According to hybrid DFT (HSE06), NaAgS (P63/mmc) has a V/N of 21 Å^3/atom. According to MACE-MPA-0 (machine-learned potential), La2CaTiO6 (R-3) has an E_form of -3.4 eV/atom. According to DFT (r2SCAN), hexagonal FeTe (remark: doubtful) has a lowest q = 0 optical phonon frequency ν_opt (minus sign if imaginary) of 106.6 cm^-1. According to DFT (r2SCAN), the cadmium zinc selenide Cd2Zn5Se7 (R3m, #160) has an E_form of -0.8 eV/atom. According to DFT (r2SCAN), cubic TiS2 has a Hill shear modulus of 34.25 GPa, a Hill Young's modulus E_H of 84.88 GPa, a C11 of 87.17 GPa, a C12 of 37.74 GPa, a C44 of 42.62 GPa and a Hill-averaged Poisson ratio of 0.239. According to r2SCAN+SOC, MgCd2ZnTe4 (R3m) has an electron effective mass of 0.12 m_0. At the AM05 level, the palladium platinum antimonide PdPt2Sb2 (R-3m, #166) shows a C33 of 209.1 GPa, a C44 of 52.05 GPa, a Hill-averaged Poisson ratio of 0.408, an aggregate compressional wave velocity V_P of 3.742 km s⁻¹, a v_t (polycrystal) of 1.478 km s⁻¹ and a θ_D from the mean sound velocity of 184.7 K. At the HSEsol level, the lithium platinum antimonide Li2PtSb (F-43m, #216) shows a calculated band gap of 0.0 eV. According to TM, Pd3Te2 (R32) has a V/N of 21 Å^3/atom. According to PET-MAD-S 1.6 (machine-learned potential), HfSiGe2O8 (Pmmm, #47) has a bulk modulus B_0 of 244 GPa. At the DFT (r2SCAN) level, Cu2HgGeS2Te2 (Fmm2, #42) (+1.6% biaxial strain in the (010) plane) shows a V/N of 25 Å^3/atom. At the LAK level, the chromium germanide CrGe2 (I4/mmm, #139) shows a V/N of 14 Å^3/atom. At the HISS+SOC level, BaHBrCl (Pm, #6) shows a V/N of 27 Å^3/atom. According to DFT (PBEsol), ordered Rb0.5Na0.5MgP (P4mm, #99) (remark: doubtful) has a ⟨ε_∞⟩ of 6.701, a mean κ_lat (T = 300 K) of 1.513 W/m-K, an in-plane (⊥ c) lattice thermal conductivity at 300 K of 1.977 W/m-K, a κ_L along the c axis at 300 K of 0.585 W/m-K, an isotropic average of the lattice thermal conductivity tensor at 300 K in the absence of isotopic disorder of 1.527 W/m-K and a static refractive index n(0) averaged over directions of 2.589. According to MACE-MPA-0 (machine-learned potential), the indium scandium yttrium antimonide InScY4Sb6 (Cm, #8) has a lowest q = 0 optical phonon frequency ν_opt (minus sign if imaginary) of 28.08 cm^-1. According to optB88-vdW, Cs2ThBr3Cl2I (Fmm2) (remark: doubtful: it includes the strain energy of another functional's geometry) has a ΔE_mix vs. I4mm Cs2ThBr5I and I4mm Cs2ThCl5I of -0.343 meV atom⁻¹. According to optB88-vdW, the barium gold arsenide Ba2AuAs (Fm-3m, #225) has a V/N of 32 Å^3/atom. According to WC, AgZnGa6 (P4/mmm) (remark: doubtful: it includes the strain energy of another functional's geometry) has an E_form of 0.0 eV/atom. According to DFT (PBEsol), the silver cadmium aluminum telluride AgCd2AlTe4 (I-42m, #121) (+1.5% biaxial strain in the (001) plane) has a V/N of 32 Å^3/atom. According to LDA (VWN), ordered SnSSe0.5Te0.5 (P3m1, #156) has a density of states N(E) averaged over approximately E_F ± 0.2 eV of 0.234 states/eV per atom. According to DFT (r2SCAN), ordered Hf2Ga0.5Al0.5N (P-6m2, #187) (on the lattice of Ti4GaAlN2) has a ρ(300 K) of 17 μΩ-cm. According to DFT (r2SCAN), ScSnSbTe4 (R3m) (remark: doubtful: it includes the strain energy of another functional's geometry) has an E_form of -0.6 eV/atom. According to DFT (r2SCAN), the sodium thallium iron oxide NaTlFe2O4 (C2, #5) (remark: doubtful: it relaxed to a cell whose proportions differ from the given one's by over 8%) has a net spin moment of 0.0 μB per atom. At the mBEEF level, half-Heusler ScPdSb (F-43m) shows a V/N of 21 Å^3/atom.